initially unpassivated, dimerized silicon (100) in the buckled p(2×2) structure, after taking up 0.8 HCl per nm² by adsorption, removal of one surface atom as SiCl(g), 1.18 nm² cell by RPBE//r²SCAN+rVV10 (remark: not checked against measurements; an upper bound) -> removal energy at the easiest site found, with any ligands taken from the surface 5.59 eV